DFT results

crystal, symmetry, system, method, remark, "theoretical reference band gap, defect-free bulk [eV]"
boron nitride (BN), "F-43m, cubic", "coherent (111) twin boundary, rotational twin, ε_zz = +3% (z normal to the twin plane), with the work term at that fixed stress included, one twin every 34 Å", TASK on r2SCAN geometries, not checked against measurements, 5.358
aluminum antimonide (AlSb), "F-43m, cubic", "coherent (111) twin boundary, rotational twin, 2% biaxial compressive strain in-plane, periodic images 36 Å apart", TASK on r2SCAN geometries, not checked against measurements, 1.937
aluminum arsenide (AlAs), "F-43m, cubic", "(110) antiphase boundary, translation state displaced in-plane from the ideal structure, recurring with a period of 30 Å", TASK on r2SCAN geometries, not checked against measurements, 2.463
gallium arsenide (GaAs), "F-43m, cubic", "intrinsic-type stacking fault on the (111) plane, in-plane biaxial strain of −2% (negative = compressive), periodic array with 46 Å spacing", DFT (r2SCAN), not checked against measurements, 1.093
zinc telluride (ZnTe), "F-43m, cubic", "intrinsic-type stacking fault on the (111) plane, 2% in-plane biaxial tension (strain), periodic images 49 Å apart", HSE06 on r2SCAN geometries, not checked against measurements, 1.962
cadmium sulfide (CdS), "F-43m, cubic", "(110) APB with an in-plane rigid-body translation, translation state displaced in-plane from the ideal structure, recurring with a period of 30 Å", HSE06 on r2SCAN geometries, not checked against measurements, 2.108
gallium antimonide (GaSb), "F-43m, cubic", "(110) antiphase boundary, ε_zz = −3% (z ∥ plane normal), enthalpy at the corresponding fixed σ_zz, repeat distance 30 Å", DFT (r2SCAN), not checked against measurements, 0.435
boron arsenide (BAs), "F-43m, cubic", "(111) lamella of four hexagonal-stacked layers, both interfaces combined, period 53 Å", HSE06 on r2SCAN geometries, not checked against measurements, 1.827